DFT results

At the hybrid DFT (HSE06) level, a (110)-oriented TaTlF6 surface (space group Fm-3m) (10.0 Å thin film) shows an E_vac − E_VBM of 8.94 eV.